First-principles data

Q: What does DFT (r2SCAN) give for Na₂GaAlC₂ in P-4m2?
A: The mean atomic volume is 13.4 Å³/atom.

Q: What does DFT (r2SCAN) give for TlBaAcCuO5 in P21?
A: The mean atomic volume is 15.4 Å³/atom.

Task: estimate the DFT (PBE) result for K₇AsTe₂ in C2/m.
Answer: mean atomic volume 48.6 Å³/atom

Q: What does r²SCAN0 give for MgBeF₄ in Cmcm?
A: The mean atomic volume is 11.1 Å³/atom.

Task: estimate the PBE0 result for LiBC2O6 in C2.
Answer: mean atomic volume 10.9 Å³/atom

Q: What does DFT (r2SCAN) give for CeOF2 in Pnma?
A: The mean atomic volume is 13.6 Å³/atom.

Q: What does HSE06+D3 give for HfSnSe₂S in Pmn2₁?
A: The mean atomic volume is 24.4 Å³/atom.

Q: What does DFT (r2SCAN) give for sodium hexachlorozirconate (Na₂ZrCl₆) in P2₁/c?
A: The mean atomic volume is 25.6 Å³/atom.